Simulation summary

When an O atom (bonded to 2 In and 1 Zn at 1.92 to 2.14 Å) in amorphous InGaZnO4 of low density (5.24 g/cm³) (defect-free, quenched sample 7) is calculated with HSE06 on r2SCAN geometries (remark: such values missed their lab check; a learned potential made the glass), the C_Q(¹⁷O) is 4.65 MHz.